Simulation summary

| Crystal | Space group | System | Method | Remark | Result |
|---|---|---|---|---|---|
| amorphous InGaZnO₄ with a surface OH density of 6.9 nm⁻² | - | loss peak (mostly the Si-H stretch of SiH2 bonded to N and O; the higher in wavenumber of 2 such) in the infrared difference spectrum (after less before, reacting groups only, field normal to the surface, 20 cm-1 line width) of the step O-H* + O-SiH2(NHtBu)* → (O)2SiH2* + tBuNH2 (earlier: SiH2(NHtBu)2 binds at O-H and loses NHtBu as tBuNH2), A_cell = 1.2 nm² | r2SCAN+rVV10 | such values missed their lab check in r2SCAN+rVV10; one small patch, and a learned potential made the glass; the product may have lower forms | harmonic vibrational frequency 2243 cm-1 |
| LaAlO₃ with an amorphous structure | - | reaction Al-O + CH3OH → Al-OCH3 + H-O of one molecule with one Al-O bond, single representative site, bond length 1.75 Å, nearest neighbors 4 O for the attacked Al and 2 Al and 2 La for the leaving O, whose other bonds lie at 85°, 121° and 126° to the breaking bond | rev-vdW-DF2 on r2SCAN+rVV10 geometries | barely checked against measurements; a learned potential made the glass; other bonds change too; probably about 0.2 eV too low, to judge by coupled cluster on molecules; the search is unsure in glasses with a metal; the attacked bond doesn't fully break; a higher saddle may lie on the way | relative TS energy ΔE_TS (w.r.t. the gas-phase reactant and guest-free glass) 3.21 eV |
| N₂ on Mo(110) with preadsorbed ethylbenzene (1.7 molecules/nm²) | - | 1.75 nm² cell, PhEt: ethylbenzene | rev-vdW-DF2 | this method missed its lab check on clean surfaces; the search may have missed a lower arrangement of the layer | binding energy to the surface (negative if bound) -1.64 eV |
| surface reaction NH₃(ads) + I(ads) → NH₂(ads) + HI(ads) on W(110) | - | - | harmonic transition-state theory on optB88-vdW//rev-vdW-DF2 | the same calculation in rev-vdW-DF2 missed its lab check on barriers; a lower path, on which other bonds change too, may exist | log10 of the forward rate constant in s⁻¹ at 200 °C, per site at unit coverages -7.7; log10 of the forward rate constant in s⁻¹ at 300 °C, per site at unit coverages -4.2; log10 of the forward rate constant in s⁻¹ at 400 °C, per site at unit coverages -1.6; log10 of the backward rate constant in site⁻¹ s⁻¹ at 300 °C and unit coverages 8.5 |
| polar Pca2₁ HfO₂ containing La on 6.25% of cation sites together with compensating O-site vacancies on 1.56% of O sites | - | (111) thin film, in-plane biaxial strain +3%, one Hf₃₀La₂O₆₃ quasirandom supercell, homogeneous ferroelectric switching with the path passing through the tetragonal polymorph | r2SCAN+rVV10 | not checked against measurements; the tetragonal structure is no minimum here, so the path may pass by others | energy difference between the reversed and initial states at fixed dopant positions 35.1 meV per formula unit; ferroelectric polarization P_s along c, half of the total reversal 2P_s 37.1 μC/cm2; spontaneous polarization along the film normal 20.9 μC/cm2 |
| Hf₀.₅Zr₀.₅O₂:(Sc,Mo) in the polar Pca2₁ phase, on 12.5% and 6.25% of cation sites respectively | - | cell relaxed to zero stress, single Hf₁₃Zr₁₃Sc₄Mo₂O₆₄ SQS, all units switched together via the tetragonal structure | HSE06 on r2SCAN+rVV10 geometries | - | calculated band gap (at the transition state) 3.3 eV |
| PtAl₂ | Fm-3m | cubic fluorite phase, isotropic in-plane tensile strain in (111), stress-free along the normal | DFT (r2SCAN) | not checked against measurements; approximate; only a few wavevectors were tested | ideal strength (true stress, limited by phonon instability) 13.5 GPa; nominal biaxial strain at the first lattice instability 7.1 % |
| gas-phase dissociation MgCp(OSiMe3) → Mg(OSiMe3) + Cp | - | - | r2SCAN-D4//ωB97X-D3(BJ) | not checked against measurements | BDE(0 K) 3.40 eV |
| bare, siloxane-bridged (0001) surface of α-quartz SiO₂ | - | reaction GaMe3 → GaMe2* + Me* (dissociative adsorption), lateral cell size 1.44 nm² | r2SCAN+rVV10 | - | TS bond length of the new Ga-O bond 1.95 Å; TS bond length of the new C-Si bond 1.86 Å; saddle-point distance R(Ga···C) of the bond broken in the reaction 2.61 Å; saddle-point distance R(O···Si) of the bond broken in the reaction 2.82 Å |
| CH₂CCN* → CH₂CC* + N* step on a θ-CuAl₂(101) slab with mixed Al/Cu termination | - | - | harmonic transition-state theory on RPBE//rev-vdW-DF2 | the surface itself rearranges | log10 of the backward rate constant in site⁻¹ s⁻¹ at 300 °C and unit coverages 0.2 |
| gas-phase abstraction Pt(MeCp)(CH3)3 + CF3 → Pt(MeCp)(CH2)(CH3)2 + CHF3 | - | - | transition-state theory with Eckart tunneling on PW6B95-D3(BJ)//ωB97X-D3(BJ) | not checked against measurements | log10 of the high-pressure-limit rate constant (cm³ molecule⁻¹ s⁻¹) at 100 °C -16.6; log10 of the high-pressure-limit rate constant (cm³ molecule⁻¹ s⁻¹) at 200 °C -16.3; log10 of the high-pressure-limit rate constant (cm³ molecule⁻¹ s⁻¹) at 300 °C -16.0; log10 of the high-pressure-limit rate constant (cm³ molecule⁻¹ s⁻¹) at 400 °C -15.8 |
| Cl occupying the oxygen site in amorphous 3:1:1 In-Ga-Zn oxide | - | per-site values, averaged | HISS | a learned potential made the glass; not checked against measurements; some of the neutral vacancies are shallow in r2SCAN, and may ionise in a larger cell | Fermi level, counted upwards from the conduction band minimum, at which the ion takes two electrons and parts into a neutral O vacancy and a distant ion (charge +1) 0.53 eV |
| short-circuited Rh(001)/PbZr₀.₅Ti₀.₅O₃(001)/Rh(001) capacitor with a tetragonal P4mm film | - | 16 cation planes thick, ending in (Zr,Ti)O2 below and PbO above, ordered alloy, fcc Rh strained to fit the film, single domain, polarized away from the top interface, planes counted from the interface that the polarization points away from | r2SCAN+rVV10 | not checked against measurements; the electrode is strained by up to 6.0%; an interface reacted | electronic density of states D(E_F) in cation layer 7 8.4e-06 per eV per cation; electronic density of states D(E_F) in cation layer 8 1.2e-06 per eV per cation; electronic density of states D(E_F) in cation layer 9 1.5e-06 per eV per cation; electronic density of states D(E_F) in cation layer 10 8.2e-06 per eV per cation; electronic density of states D(E_F) in cation layer 11 1.4e-05 per eV per cation; electronic density of states D(E_F) in cation layer 12 0.00016 per eV per cation |
| one Sb atom filling a single Al vacancy 2.1 Å beneath the Al/Ru-terminated (110) facet of RuAl | - | - | r2SCAN+rVV10 on rescaled rev-vdW-DF2 geometries | the same calculation in rev-vdW-DF2 missed its lab check on pure metals; the slab may have a lower magnetic state | formation energy of substitutional Sb at the Al site relative to SbH₃(g) − 3/2 H₂(g) and Al(s) -0.30 eV; seg. energy (ref. like site at depth 4.2 Å, negative favors this site) 0.05 eV |
| reaction CoCp2* → Co(cyclo[CCHCHCHCH])(Cp)* + H* on Co/Si-terminated CoSi(100) precovered with 6.4 Cl per nm² | - | lateral cell area: 1.56 nm² | optB88-vdW//rev-vdW-DF2 | the same calculation in rev-vdW-DF2 missed its lab check on clean surfaces' barriers; any barrier to entering the layer is left out | apparent activation energy relative to the gas-phase reactant -1.53 eV |
| Si(100)(2×1) with two H atoms per dimer (one on each Si) | - | etch step Br2(g) → Br (on a further Si) + Br (on a further Si), with the surface's Si-Si parted, and Si-H formed (the first reaction of Br2 near the Si-Si back bond of (*Si)SiBr3; once the site has reacted with 2 HBr), 1.18 nm² slab model | r2SCAN+rVV10 | - | μ_⊥(TS) − μ_⊥(initial surface) per cell, positive toward the vacuum -0.65 e Å; change in outward dipole moment per cell from the initial surface to the adsorbed products -0.19 e Å |